compound & case & method & remark & result \\
\hline
pristine (100) surface of TiN & reaction [C5H7O2]* + Mo(C6H6)2 → [C5H7O2]Mo(C6H6)* + C6H6 at a full inhibitor layer of acetylacetone (enol) (bound by Hacac → C5H7O2* + ½ H2; 3.4 per nm²), less one molecule per cell,, 1.78 nm² cell & rev-vdW-DF2//r²SCAN+rVV10 & not checked against measurements; a structure isn't fully relaxed; the top may be a constrained point on the way into the layer & saddle-point energy relative to the isolated reactants 0.97 eV \\
non-crystalline SiO₂ with 4.1 surface OH groups per square nanometer & reaction O-H* + MoO2Cl2 → O-MoO2Cl* + HCl at a full inhibitor layer of (dimethylamino)dimethyl(3,3,3-trifluoropropyl)silane (bound by SiMe2(C2H4CF3)(NMe2) + H* → SiC5H10F3* + C2H7N; 2.1 per nm²), 1.45 nm² cell & r²SCAN+rVV10 & not checked against measurements; an unconfirmed saddle; one patch of a glass that a learned potential made; the slab has a lower form & saddle-point energy relative to the isolated reactants 0.31 eV; activation energy from the adsorbed state 0.86 eV \\
clean (0001) surface of ruthenium & reaction [C3H4F3S]* + HfCl4 → Cl* + [C3H4F3S]HfCl3 at a full inhibitor layer of CF3C2H4SH (bound by CF3C2H4SH → C3H4SF3* + ½ H2; 5.7 per nm²), 1.57 nm² cell & rev-vdW-DF2//r²SCAN+rVV10 & not checked against measurements; an inhibitor lifts off the surface, over an unknown barrier; from a constrained structure, not a true saddle; includes a rearrangement of the surface; the top may be a constrained point on the way into the layer & saddle-point energy relative to the isolated reactants 2.30 eV \\
clean (111) surface of copper & reaction Ru(PhEt)(Et-chd) → Ru(PhEt)* + Et-chd* (Ru(PhEt)(Et-chd) = (1-ethyl-1,4-cyclohexadiene)(ethylbenzene)ruthenium) at a full inhibitor layer of aniline (bound by aniline → C6H6N* + ½ H2; 5.4 per nm²), less one molecule per cell,, 1.48 nm² cell & rev-vdW-DF2//r²SCAN+rVV10 & not checked against measurements; a surface atom is drawn up, over an unknown barrier; from a constrained structure, not a true saddle; the inhibitors move aside, over an unknown barrier & saddle-point energy relative to the isolated reactants 2.77 eV; activation energy from the adsorbed state 3.38 eV; change in transition-state energy on inhibition, inhibited minus uninhibited, most favourable site on each surface 2.55 eV \\
non-crystalline HfO₂ with 6.7 surface OH groups per square nanometer & reaction Hf(NMe2)4 → HfC8H24N4(H)* (in which the surface's O-H bond parts, with what it took from the surface in brackets; Hf(NMe2)4 = tetrakis(dimethylamido)hafnium) at a full inhibitor layer of 1-octanethiol (bound by OctSH + OH* → C8H17S* + H2O; 4.2 per nm²), less one molecule per cell,, 1.19 nm² cell & r²SCAN+rVV10 & not checked against measurements; from a constrained structure, not a true saddle; one patch of a glass that a learned potential made; the top may be a constrained point on the way into the layer & saddle-point energy relative to the isolated reactants -0.31 eV; activation energy from the adsorbed state 0.42 eV \\
clean (110) surface of tungsten & reaction Ru(tmm)(CO)3 → C7H5O3Ru* + H* (by C-H scission; Ru(tmm)(CO)3 = tricarbonyl(trimethylenemethane)ruthenium) at a full inhibitor layer of aniline (bound by aniline → C6H6N* + ½ H2; 2.7 per nm²), less one molecule per cell,, 1.48 nm² cell & rev-vdW-DF2//r²SCAN+rVV10 & not checked against measurements & saddle-point energy relative to the isolated reactants -2.21 eV; activation energy from the adsorbed state 0.48 eV; change in transition-state energy on inhibition, inhibited minus uninhibited, most favourable site on each surface 2.79 eV; reaction energy to the adsorbed products, relative to the separated reactants -3.02 eV \\